1. hafnium dioxide (HfO2) (Pca21, #29), V(O)-Al(Hf) complex, charge 0, spin 1/2, on the O site with 4 Hf at a mean 2.18 Å, about C1 symmetry, nucleus: Hf with 7 O at 2.06 to 2.25 Å, 3.75 Å from the atom with the most spin: DD-PBE0 on HSE06 geometries (remark: hardly checked against measurements for such a metal; the electron may be partly the host's own; the orbital term is left out, and may be large; the isotropic part lacks core polarization) ¹⁷⁷Hf isotropic hyperfine parameter a_iso 14.7 MHz, ¹⁷⁷Hf anisotropic hyperfine parameter b (A∥ = a + 2b) 0.59 MHz